Computed values

Within DFT (PBE), B₂NP (Cm) (+1.5% biaxial strain in the (001) plane, other dimensions held) (remark: doubtful) is found to have a conduction-band effective mass of 0.47 m₀. CdHgZn₂Se₄ (P3m1) was studied in DFT (PBEsol) (remark: doubtful: the gap is so narrow that the bands may be inverted), where its conduction-band effective mass equals 0.04 m₀. CaCdMnO₄ (I4mm) was studied in DFT (PBEsol) (remark: doubtful), where its conduction-band effective mass equals 0.39 m₀. Within TASK, PbZnSe2 (P3m1) is found to have a conduction-band effective mass of 0.42 m₀. Within DFT (PBE), Cs₂Pb₂Cl₃Br₃ (P4̄m2) (+3% biaxial strain in the (001) plane, other dimensions held) is found to have a conduction-band effective mass of 0.28 m₀. Tl₁₂NFBr₈ (P4/m) was studied in DFT (PBE), where its conduction-band effective mass equals 0.37 m₀. Zn₈S₂Se₃Te₃ (Pm) (-4.5% biaxial strain in the (001) plane) was studied in GLLB-SC, where its conduction-band effective mass equals 0.13 m₀. Within DFT-LDA, ilmenite sodium antimonate (-0.5% biaxial strain in the (0001) plane) is found to have a conduction-band effective mass of 0.38 m₀. Within DFT (PBEsol), chalcopyrite silver gallium telluride (remark: doubtful: the gap is so narrow that the bands may be inverted) is found to have a conduction-band effective mass of 0.03 m₀. ZrSi₃O₈ (Fmm2) (-1.5% biaxial strain in the (100) plane) was studied in DFT (PBEsol), where its conduction-band effective mass equals 0.69 m₀. ZrSiC₂ (R3m) was studied in DFT-LDA, where its conduction-band effective mass equals 0.48 m₀. Within DFT (PBEsol), CsSbP₂O₈ (P3̄) is found to have a conduction-band effective mass of 1.04 m₀. Within DFT (PBEsol), ScGaN2 (R-3m) is found to have a conduction-band effective mass of 0.49 m₀. gallium(III) arsenide (-3% uniaxial strain along [001], other dimensions held) was studied in DFT (PBE) (remark: doubtful: the gap is so narrow that the bands may be inverted), where its conduction-band effective mass equals 0.02 m₀. When unstrained GaAs (F-43m) is measured, the electron mass is 0.066 m_e (band edge). A 2D form of antimony sulfide (+2% uniaxial strain in its plane, at right angles to a shortest lattice vector) was studied in r2SCAN meta-GGA, where its conduction-band effective mass equals 0.22 m₀. Within DFT-LDA, Sn₄S₅Se₃ (R3m) (+0.8% biaxial strain in the (0001) plane) is found to have a conduction-band effective mass of 0.33 m₀. Sc₅AlIn₂N₈ (P2) (-1.5% biaxial strain in the (001) plane) was studied in mBJ (remark: doubtful), where its conduction-band effective mass equals 0.57 m₀. Within RPBE, barium metasilicate (Amm2) is found to have a conduction-band effective mass of 0.42 m₀. Within PBE+D3(BJ), CdZnSSe (Pmm2) (at 1.5 GPa) is found to have a conduction-band effective mass of 0.11 m₀. Cs₄Au₆S₅ (P31m) (at 1 GPa) was studied in DFT (PBEsol), where its conduction-band effective mass equals 0.61 m₀. La₂ScAlO₆ (P4/mmm) was studied in DFT (PBE) (remark: doubtful), where its conduction-band effective mass equals 0.73 m₀. rhombohedral BiAlO₃ (+2.4% uniaxial strain along [0001]) was studied in GLLB-SC, where its conduction-band effective mass equals 0.43 m₀. Within DFT (PBEsol), Cd2ZnS3 (Imm2) is found to have a conduction-band effective mass of 0.13 m₀. Within DFT (PBEsol), BaPb₂Sn₃O₉ (P4/mmm) is found to have a conduction-band effective mass of 0.22 m₀. NiZrO₃ (R3c) was studied in mBJ, where its conduction-band effective mass equals 2.33 m₀. Within r2SCAN meta-GGA, LaScSi₂O₇ (C2) (+1.6% biaxial strain in the (010) plane) is found to have a conduction-band effective mass of 2.20 m₀. Within PBEsol+D3(BJ), Ga₂AlSb₃ (P3m1) is found to have a conduction-band effective mass of 0.04 m₀. Ge₂HfSiN₄O₂ (P1) (-1% uniaxial strain along [010]) was studied in DFT (PBEsol), where its conduction-band effective mass equals 0.44 m₀. Within vdW-DF-C09, Rb₂PbSnIBr₅ (Pmmm) is found to have a conduction-band effective mass of 0.14 m₀. zirconium oxysulfide (P4̄m2) was studied in DFT-LDA, where its conduction-band effective mass equals 1.04 m₀. Pb₂SnTiO₆ (P4/mmm) was studied in DFT (PBE) (remark: doubtful), where its conduction-band effective mass equals 0.71 m₀. Within r2SCAN meta-GGA, HfSnO₄ (I4₁/a) (at 8 GPa) is found to have a conduction-band effective mass of 0.42 m₀.